First-principles data

Q: What does rSCAN give for S_Pb⁰ in B1 PbS (32-atom cell, S-rich) (remark: doubtful: it includes the strain energy of another functional's geometry)?
A: The defect formation energy is 1.76 eV.